Calculated properties

alpha-cristobalite SiO2 (101) surface, single silanol coverage 4.9 /nm², reaction O-Zr(C5H5)(NMe2)2* + NH3 → O-Zr(C5H5)(NH2)(NMe2)* + HNMe2 (co-reactant's ligand exchange; following O-H* + ZrCp(NMe2)3 → O-Zr(C5H5)(NMe2)2* + HNMe2; the grafted Zr is bonded to one O of the surface), surface supercell of 1.63 nm² by transition-state theory on rev-vdW-DF2//r²SCAN+rVV10 (remark: r2SCAN+rVV10 missed its lab check on barriers; a barrierless path may exist; a higher saddle may lie on the way; a lower path may exist; other bonds change too; the products lie above the transition state) -> log10 of the rate of crossing the barrier in s⁻¹ (from the gas at 1 Torr, per free site, 100 °C) 0.9, log10 of the rate of crossing the barrier in s⁻¹ (from the gas at 1 Torr, per free site, 200 °C) 0.9, log10 of the rate of crossing the barrier in s⁻¹ (from the gas at 1 Torr, per free site, 300 °C) 0.9, log10 of the rate of crossing the barrier in s⁻¹ (from the gas at 1 Torr, per free site, 400 °C) 1.0
Si(100)-(2×1) passivated with one Cl per dimer atom (two per dimer), etch step (*Si)2(*SiCl)GeCl + HCl(g) → (*Si)2GeCl2 + *SiHCl (HCl breaking the Ge-Si dimer bond; Ge in place of the reacting Si atom), cell area 1.18 nm² by transition-state theory on HSE06-D3(BJ)//r²SCAN+rVV10 (remark: r2SCAN+rVV10 missed its lab check on barriers; a lower path may exist) -> log10 of the rate of crossing the barrier in s⁻¹ (from the gas at 1 Torr, per free site, 25 °C) -27.8, log10 of the rate of crossing the barrier in s⁻¹ (from the gas at 1 Torr, per free site, 250 °C) -14.6, log10 of the rate of crossing the barrier in s⁻¹ (from the gas at 1 Torr, per free site, 600 °C) -7.4, log10 of the rate constant of crossing the barrier in s⁻¹ (from the adsorbed state, 25 °C) -21.6, log10 of the rate constant of crossing the barrier in s⁻¹ (from the adsorbed state, 250 °C) -7.3
Ge(100)-(2×1) with H-Ge-Ge-H surface dimers, reaction Ge-H* + SiCl4 → Ge-SiCl3* + HCl (ligand exchange on a hydrogen-ended surface), surface supercell of 1.28 nm² by transition-state theory on rev-vdW-DF2//r²SCAN+rVV10 (remark: not checked against measurements) -> log10 of the rate of crossing the barrier in s⁻¹ (from the gas at 1 Torr, per free site, 100 °C) -15.3, log10 of the rate of crossing the barrier in s⁻¹ (from the gas at 1 Torr, per free site, 200 °C) -11.5, log10 of the rate of crossing the barrier in s⁻¹ (from the gas at 1 Torr, per free site, 300 °C) -9.0, log10 of the rate of crossing the barrier in s⁻¹ (from the gas at 1 Torr, per free site, 400 °C) -7.3, log10 of the rate constant of crossing the barrier in s⁻¹ (from the adsorbed state, 100 °C) -7.5, log10 of the rate constant of crossing the barrier in s⁻¹ (from the adsorbed state, 200 °C) -3.1
clean Ge(001)-2×1, with its top layer of Si, reaction Si2H6(g) → Si2H5* + H* (dissociative adsorption) at the two atoms of one dimer (bare Si and bare Si), 2.56 nm² cell by transition-state theory on HSE06-D3(BJ)//r²SCAN+rVV10 (remark: r2SCAN+rVV10 missed its lab check on barriers) -> log10 of the rate of crossing the barrier in s⁻¹ (from the gas at 1 Torr, per free site, 500 °C) 4.6, log10 of the rate constant of crossing the barrier in s⁻¹ (from the adsorbed state, 300 °C) 9.9, log10 of the rate constant of crossing the barrier in s⁻¹ (from the adsorbed state, 400 °C) 10.2, log10 of the rate constant of crossing the barrier in s⁻¹ (from the adsorbed state, 500 °C) 10.4
unpassivated NiAl(110) surface, etch step HF(g) → F (on 1 Al) + H (on 1 Al and 2 Ni) (HF breaking its H-F bond), cell area 0.92 nm² by transition-state theory on rev-vdW-DF2//r²SCAN+rVV10 (remark: not checked against measurements) -> log10 of the rate of crossing the barrier in s⁻¹ (from the gas at 1 Torr, per free site, 600 °C) 4.7
4H-SiC (000-1) surface with all dangling bonds capped by H, reaction H(g) + H* → H2(g) (abstraction by a radical) at a surface C atom, surface supercell of 0.98 nm² by transition-state theory on ωB97M-V//r²SCAN+rVV10 (remark: r2SCAN+rVV10 missed its lab check on barriers) -> log10 of the rate of crossing the barrier in s⁻¹ (from the gas at 1 Torr, per free site, 1100 °C) 4.7, log10 of the rate of crossing the barrier in s⁻¹ (from the gas at 1 Torr, per free site, 1350 °C) 4.9, log10 of the rate of crossing the barrier in s⁻¹ (from the gas at 1 Torr, per free site, 1600 °C) 5.0